{"formula": "BiSbTe2Br2", "sg": "Pm", "case": "on the lattice of BiSbTe2I2", "xc": "r2SCAN+D3(BJ)", "calculated smallest direct gap [eV]": 1.393}
{"formula": "fluorite-type SrCl2", "sg": "Fm-3m", "case": "-2.4% uniaxial strain along [110]", "xc": "HISS+SOC", "calculated smallest direct gap [eV]": 7.430, "measured": "unstrained SrCl2 (Fm-3m): band gap = 7.5 eV"}